Calculated properties

An O atom (bonded to 3 In and 1 Ga; to 2 In and 1 Ga without the defect; 3.98 Å from the defect) at an O vacancy (charge +2; the missing O was bonded to 1 Ga and 2 Zn; nearest metals Zn at 2.2 Å, Ga at 2.5 Å, Zn at 2.8 Å, Ga at 3.1 Å and Ga at 3.5 Å) in non-crystalline InGaZnO<sub>4</sub> was studied in LAK on r2SCAN geometries (remark: such values missed their lab check; a learned potential made the glass), where its oxygen-17 quadrupolar coupling C_Q equals 2.28 MHz.

Within r2SCAN, an O atom (bonded to 4 In; 2.91 Å from the defect) at an O vacancy (charge +2; the missing O was bonded to 4 In; nearest metals In at 1.9 Å, In at 2.3 Å, In at 2.6 Å, In at 2.8 Å and In at 3.0 Å) in non-crystalline In<sub>2</sub>O<sub>3</sub> (remark: such values missed their lab check; a learned potential made the glass) is found to have an oxygen-17 quadrupolar coupling C_Q of 1.30 MHz and an EFG asymmetry parameter η of 0.84.

Within LAK on r2SCAN geometries, an O atom (bonded to 1 In and 2 Ga at 1.86 to 2.10 Å) in amorphous In-Ga-Zn oxide (In:Ga:Zn = 1:1:2) (defect-free, quenched sample 6) (remark: such values missed their lab check; a learned potential made the glass) is found to have an oxygen-17 quadrupolar coupling C_Q of 5.58 MHz.

An O atom (bonded to 3 In and 1 Zn; to 2 In and 2 Zn without the defect; 3.86 Å from the defect) at interstitial H (charge -1; as a hydroxyl; nearest metals Zn at 2.7 Å, In at 2.8 Å, In at 2.8 Å, In at 2.8 Å and Zn at 2.9 Å) in amorphous 5:1:3 indium-gallium-zinc oxide was studied in r2SCAN (remark: such values missed their lab check; a learned potential made the glass; it may ionize in a larger cell; metals trap two of the electrons, and in HSE06 such forms are almost never as stable as charge +1; includes a lasting rearrangement of the glass), where its oxygen-17 quadrupolar coupling C_Q equals 2.62 MHz and its EFG asymmetry parameter η equals 0.43.